## low-density amorphous InGaZnO4 (5.53 g/cm³), O atom (bonded to 1 In and 2 Ga at 1.83 to 2.12 Å), pristine, quenched model 5
DFT (r2SCAN) results
remark: such values missed their lab check; a learned potential made the glass
quadrupole coupling C_Q of ¹⁷O: 3.11 MHz
field-gradient asymmetry η: 0.55